First-principles data

r²SCAN on r²SCAN+rVV10 geometries predicts that an N atom (in C8H24N4Ta; bonded to 2 C and Ta; one of 3 alike) of reacted Ta(NMe2)5 (split into C6H18N3Ta (on Si) and 2 × C2H6N (on Si)) on bare Si(100) in the p(2×2) buckled-dimer reconstruction (θ = 0.85 nm⁻²) (remark: other products may be lower) has a Bader charge of N (ground state) of -1.27 e, a Bader charge of N (with the core hole, counting its charge) of -1.20 e, an adsorbate's gain of Bader electrons with the core hole (which overstates the charge transfer) of 0.36 and a range of the initial-state N 1s shifts over the like atoms (highest less lowest) of 0.31 eV.
r2SCAN meta-GGA predicts that the Ga-P pair (Gaᵢ–P_{N}) in wurtzite GaN (No. 186) (charge +3, atom: N with 5 Ga at 1.98 to 2.11 Å, 2.0 Å from the defect) has a Bader charge of N (ground state) of -1.63 e and a change in the Bader charge of N (from the perfect crystal) of -0.02 e.
r2SCAN meta-GGA predicts that N on the Si site (N_{Si}) in β-Si₃N₄ (No. 176) (charge -3, atom: N with 2 N at 1.48 to 1.62 Å and 1 Si at 1.89 Å, part of the defect) has a Bader charge of N (ground state) of -0.58 e.
r²SCAN on r²SCAN+rVV10 geometries gives an N atom (in F2N; bonded to 2 F, and to C of the surface) of reacted NF3 (split into CH3F2N (with CH3 from the slab, with no bond to the surface) and F (on Si)) on trimethylsilylated α-cristobalite SiO₂(101) (2.4 OSiMe3/nm², 2.4 OH/nm²) (θ = 0.61 nm⁻²) (remark: one of several forms of this termination; other products may be lower; less sure, as electrons probably drifted into a level that the hole pulls down) a Bader charge of N (with the core hole, counting its charge) of 0.06 e and an adsorbate's gain of Bader electrons with the core hole (which overstates the charge transfer) of 0.42.
r²SCAN on r²SCAN+rVV10 geometries predicts that an N atom (bonded to 2 H and C, and to Al of the surface) of intact adsorbed tBuNH2 on OH-terminated amorphous Al₂O₃ (7.2 OH nm⁻²) (θ = 0.90 nm⁻²) (remark: one small patch, and a learned potential made the glass; the surface is metastable, as it has a lower form) has a Bader charge of N (ground state) of -1.30 e, a Bader charge of N (with the core hole, counting its charge) of -1.31 e and an adsorbate's gain of Bader electrons with the core hole (which overstates the charge transfer) of 0.11.
r²SCAN on r²SCAN+rVV10 geometries predicts that an N atom (in C9H17HfN2; bonded to 2 C and Hf, and to Hf of the surface; one of 2 alike) of the adsorbed product of the step O-H* + HfCp(NMe2)3 → O-Hf(C5H5)(NMe2)2* + HNMe2 on HfO₂(1̄11) (monoclinic, hydroxylated, 2.3 terminal OH nm⁻² + 2.3 bridging OH nm⁻²) (θ = 0.76 nm⁻²) (remark: the product may have lower forms) has a Bader charge of N (ground state) of -1.30 e, a Bader charge of N (with the core hole, counting its charge) of -1.21 e, an adsorbate's gain of Bader electrons with the core hole (which overstates the charge transfer) of 0.22 and a range of the initial-state N 1s shifts over the like atoms (highest less lowest) of 0.11 eV.
r²SCAN on r²SCAN+rVV10 geometries predicts that an N atom (bonded to 2 C and Ge; one of 4 alike) of gaseous tetrakis(dimethylamino)germane (Ge(NMe2)4) (isolated gas-phase molecule) has a Bader charge of N (ground state) of -1.30 e and a Bader charge of N (with the core hole, counting its charge) of -1.19 e.
r²SCAN on r²SCAN+rVV10 geometries predicts that an N atom (in C9H24HfN3; bonded to 2 C and Hf, and to Ti of the surface; one of 2 alike) of the adsorbed product of the step Hf(NEtMe)4 → Hf(NEtMe)3* + NEtMe* on bare TiN(100) (coverage 0.86 per nm²) (remark: the product may have lower forms; the hole is probably overscreened in this small cell) has a Bader charge of N (with the core hole, counting its charge) of -1.22 e and an adsorbate's gain of Bader electrons with the core hole (which overstates the charge transfer) of 0.63.
r2SCAN meta-GGA gives an N atom (bonded to 4 Ti at 1.98 to 2.18 Å; 2.2 Å from the defect's centre; in the electrode's outer plane) at a Ti vacancy (in the electrode's outer plane) in a stack of monoclinic ZrO2(010) between TiN(001) electrodes with 5.5 more O per nm² (remark: one small model of the interface; includes a wider rearrangement of the stack; atoms move off their sites) a Bader charge of N (ground state) of -1.57 e.
r²SCAN on r²SCAN+rVV10 geometries gives an N atom (bonded to 2 H and C, and to Cu of the surface) of intact adsorbed BuNH2 on Cu(111) (clean surface) (θ = 1.14 nm⁻²) a Bader charge of N (ground state) of -1.17 e, a Bader charge of N (with the core hole, counting its charge) of -1.25 e and an adsorbate's gain of Bader electrons with the core hole (which overstates the charge transfer) of 0.44.
r2SCAN meta-GGA gives the H-Ge pair (Hᵢ–Ge_{Al}) in wurtzite AlN (No. 186) (charge 0, atom: N with 3 Al at 1.87 to 1.95 Å and 1 Ge at 1.90 Å, 1.9 Å from the defect) a Bader charge of N (ground state) of -2.15 e and a change in the Bader charge of N (from the perfect crystal) of 0.26 e.
r²SCAN on r²SCAN+rVV10 geometries predicts that an N atom (in C2H6N; bonded to 2 C, and to 2 Rh of the surface) of reacted Ta(NMe2)5 (split into C8H24N4Ta (on Rh) and C2H6N (on Rh)) on bare Rh(111) (coverage 1.01 per nm²) (remark: other products may be lower) has a Bader charge of N (ground state) of -1.01 e, a Bader charge of N (with the core hole, counting its charge) of -1.10 e and an adsorbate's gain of Bader electrons with the core hole (which overstates the charge transfer) of 0.79.
r²SCAN on r²SCAN+rVV10 geometries gives an N atom (bonded to H and 2 C, and to Mo of the surface) of intact adsorbed imidazole on Mo(110) (clean surface) (θ = 0.89 nm⁻²) a Bader charge of N (ground state) of -1.17 e, a Bader charge of N (with the core hole, counting its charge) of -1.21 e and an adsorbate's gain of Bader electrons with the core hole (which overstates the charge transfer) of 0.73.
r²SCAN on r²SCAN+rVV10 geometries gives an N atom (bonded to 3 C) of intact adsorbed NEt3 on Ru(0001) surface with a 1/4 ML p(2×2) oxygen adlayer in hcp hollow sites (θ = 0.99 nm⁻²) a Bader charge of N (ground state) of -1.18 e, a Bader charge of N (with the core hole, counting its charge) of -1.17 e and an adsorbate's gain of Bader electrons with the core hole (which overstates the charge transfer) of 0.44.
r²SCAN on r²SCAN+rVV10 geometries predicts that an N atom (bonded to 2 H, and to Si and Ti of the surface) of intact adsorbed NH2 on bare C54-phase TiSi₂(001) (θ = 0.64 nm⁻²) (remark: the thin slab distorts; the surface is metastable, as it has a lower form) has a Bader charge of N (ground state) of -1.61 e, a Bader charge of N (with the core hole, counting its charge) of -1.47 e and an adsorbate's gain of Bader electrons with the core hole (which overstates the charge transfer) of 0.40.
r²SCAN on r²SCAN+rVV10 geometries gives an N atom (bonded to 2 C and Zr; one of 4 alike) of gaseous tetrakis(ethylmethylamido)zirconium (Zr(NEtMe)4) (isolated gas-phase molecule) a Bader charge of N (ground state) of -1.32 e and a Bader charge of N (with the core hole, counting its charge) of -1.21 e.
r²SCAN on r²SCAN+rVV10 geometries predicts that an N atom (bonded to 2 H and N) of gaseous tert-butylhydrazine (tBuNHNH2) (isolated molecule) has a Bader charge of N (ground state) of -0.78 e and a Bader charge of N (with the core hole, counting its charge) of -0.91 e.
r²SCAN on r²SCAN+rVV10 geometries predicts that an N atom (bonded to H, N and C) of intact adsorbed benzotriazole on bare (110) face of NiAl (θ = 1.08 nm⁻²) has a Bader charge of N (ground state) of -0.86 e, a Bader charge of N (with the core hole, counting its charge) of -1.01 e and an adsorbate's gain of Bader electrons with the core hole (which overstates the charge transfer) of 0.93.